{"formula": "tetragonal HfO2 (P42/nmc)", "case": "ε_xx = ε_yy = -1% referred to the polar phase's (111) plane, this phase's own lowest-energy orientation", "xc": "DFT-r2SCAN", "remark": "not checked against measurements; the atoms moved further after the cell was relaxed, which leaves some stress", "one third of the trace of the optical dielectric tensor": 4.70}